DFT results

With SevenNet-l3i5+D3(BJ) (machine-learned potential), we obtain for Br7 Nb3 Te1 (space group P3m1, trigonal) a V/N of 27 Å³ per atom.